DFT results

## BaSrSbI (R3m)
r2SCAN+rVV10 results
effective mass of conduction electrons within the a–b plane: 0.52 mₑ
conduction-band effective mass along c: 0.83 mₑ

## alpha-Zn3(BO3)(PO4)
r2SCAN meta-GGA results
average electron effective mass: 0.45 mₑ

## monoclinic Sr2ErPaS6 (No. 14)
HSE06 hybrid DFT results
remark: 4f levels left out
theoretical band gap: 3.20 eV

## K3Ag4F12 (Im-3)
r2SCAN meta-GGA results
L* value: 92
CIE 1976 a* coordinate: -6
b*: 15
CIELAB chroma: 16